{"formula": "Co(NO) adsorbed on Co(0001)", "xc": "r2SCAN+rVV10//rev-vdW-DF2", "remark": "the same calculation in rev-vdW-DF2 missed its lab check; a ligand is bound by another atom than usual", "formation energy relative to Co(s), NH3(g), H2O(g) and H2(g) [eV]": 3.06}
{"formula": "Al/Ir-terminated IrAl(110) surface with adsorbed Al(N(CH3)2)3F", "xc": "rev-vdW-DF2", "remark": "this method missed its lab check", "energy of formation from Al(s), CH4(g), NH3(g), HF(g) and H2(g) [eV]": 0.90}
{"formula": "interstitial H near the interface of monoclinic HfO2(001) on amorphous SiO2", "case": "1.6 Å into the amorphous SiO2 from interface 1, bonded to 1 O at charge +1, bonded to 1 Si at charge -1, Fermi level at the VBM of monoclinic HfO2, against H2 molecules", "xc": "HISS", "remark": "one site in one model; includes a wider rearrangement of the stack; not checked against measurements", "E_f (q = -1) [eV]": 5.14}
{"formula": "adsorbed CHCHCHCHCHO on Cu(111)", "xc": "RPBE//rev-vdW-DF2", "remark": "the same calculation in rev-vdW-DF2 missed its lab check", "formation energy E_f with respect to gaseous CH4, H2O and H2 [eV]": 8.75}